First-principles data

In experiments on undoped AgGaS2 (I-42d), the band gap is 2.7 eV. We ran OFR2 on the Zn_{Ag} defect in chalcopyrite AgGaS₂ (x_Zn = 12.5%) and found that its theoretical maximum gap around the Fermi energy is 0.978 eV and its theoretical HOMO-LUMO energy gap ΔE_HL is 0.000 eV.
We ran hybrid DFT (HSE06) on the Hg_{Cd} defect (site 4 of 7) in Cd₇SSe₂Te₄ (Cm) (1 out of 14) and found that its theoretical maximum gap around the Fermi energy is 1.137 eV and its theoretical HOMO-LUMO energy gap ΔE_HL is 1.137 eV.
When the Ce_{La} defect in Ba₂LaTaO₆ (R3̄) (1 out of 4) is calculated with DD-PBE0, the theoretical maximum gap around the Fermi energy is 3.135 eV, the theoretical HOMO-LUMO energy gap ΔE_HL is 2.493 eV, the total magnetization of the cell is 1 Bohr magnetons and the maximum local spin moment is 0.975 Bohr magnetons.
As measured, MnWO4 (P2/c) has an ordered moment of 4.42 μB (for Mn). We ran HSEsol on MnWO₄ (Cmcm) (remark: not the ground state) and found that its theoretical maximum gap around the Fermi energy is 3.950 eV, its theoretical HOMO-LUMO energy gap ΔE_HL is 3.950 eV and its maximum local spin moment is 4.396 Bohr magnetons.